Q: What does r2SCAN on HSE06 geometries give for Be on Si's site next to interstitial F in 4H-SiC (P63mc) (4H polytype, charge 0, spin 1/2, on the hexagonal site of Si, about Cs symmetry, nucleus: Si with 4 C at 1.88 to 1.89 Å, 4.54 Å from the atom with the most spin) (remark: the isotropic part lacks core polarization)?
A: The ²⁹Si Fermi contact term is -9.22 MHz and the ²⁹Si anisotropic hyperfine parameter b (with A∥ = a + 2b) is -1.80 MHz.

Task: estimate the r2SCAN on HSE06 geometries result for P on Si's site next to Ti on Si's site in beta-Si3N4 (P63/m) (charge 0, spin 1/2, about C1 symmetry, nucleus: Si with 4 N at 1.68 to 1.74 Å, 3.13 Å from the atom with the most spin) (remark: the isotropic part lacks core polarization).
Answer: ²⁹Si Fermi contact term -17.0 MHz and ²⁹Si anisotropic hyperfine parameter b (with A∥ = a + 2b) -1.18 MHz

Q: What does HSE06 hybrid DFT give for the B-H pair (B_Si–H_i) in HfO4Si (I4_1/amd, No. 141) (charge -1, spin 1/2, about C1 symmetry, nucleus: Si with 4 O at 1.65 to 1.69 Å, 2.49 Å from the atom with the most spin) (remark: this charge is never the stable one; the isotropic part lacks core polarization)?
A: The ²⁹Si Fermi contact term is -104 MHz and the ²⁹Si anisotropic hyperfine parameter b (with A∥ = a + 2b) is -15.7 MHz.

Task: estimate the HSE06 hybrid DFT result for Al on Ge's site next to Si on Ge's site in alpha-quartz GeO2 (P3121) (charge 0, spin 1/2, about C1 symmetry, nucleus: Si with 4 O at 1.60 to 1.63 Å, part of the defect, 3.48 Å from the atom with the most spin) (remark: HSE06, which gave the structure, may spread the hole too far; the isotropic part lacks core polarization).
Answer: ²⁹Si Fermi contact term 1.60 MHz and ²⁹Si anisotropic hyperfine parameter b (with A∥ = a + 2b) -0.34 MHz

Task: estimate the HSE06 hybrid DFT result for the Se-Te pair (Se_Si–Te_Si) in c-Si (charge +1, spin 1/2, about C3v symmetry, nucleus: Si with 3 Si at 2.33 to 2.34 Å and 1 Se at 2.41 Å, with the most spin, mean of 3 alike) (remark: probably depends on the cell's size; sensitive to the k-mesh; the isotropic part lacks core polarization).
Answer: ²⁹Si Fermi contact term -22.5 MHz and ²⁹Si anisotropic hyperfine parameter b (with A∥ = a + 2b) -10.6 MHz

Task: estimate the HSE06 hybrid DFT result for the Mg-K pair (Mg_Si–K_i) in alpha-quartz O2Si (charge 0, spin 1/2, about C1 symmetry, nucleus: Si with 4 O at 1.59 to 1.66 Å, 3.65 Å from the atom with the most spin) (remark: HSE06, which gave the structure, may spread the hole too far; the isotropic part lacks core polarization).
Answer: ²⁹Si Fermi contact term 5.33 MHz and ²⁹Si anisotropic hyperfine parameter b (with A∥ = a + 2b) -2.01 MHz

Q: What does PBEsol on HSE06 geometries give for the F-vacancy pair (F_O–V_O) in O4SiZr (I4_1/amd, No. 141) (charge 0, spin 1/2, about Cs symmetry, nucleus: Si with 2 O at 1.68 Å, with the most spin) (remark: this charge is never the stable one; the isotropic part lacks core polarization)?
A: The ²⁹Si Fermi contact term is -18.4 MHz and the ²⁹Si anisotropic hyperfine parameter b (with A∥ = a + 2b) is -44.6 MHz.

Q: What does r2SCAN on HSE06 geometries give for substitutional Re on the Si site in zinc-blende GeSi (an ordered alloy, charge 0, spin 1/2, about D2d symmetry, nucleus: Si with 4 Ge at 2.40 Å, 7.85 Å from the atom with the most spin, mean of 4 alike) (remark: the isotropic part lacks core polarization)?
A: The ²⁹Si Fermi contact term is 2.18 MHz and the ²⁹Si anisotropic hyperfine parameter b (with A∥ = a + 2b) is 0.16 MHz.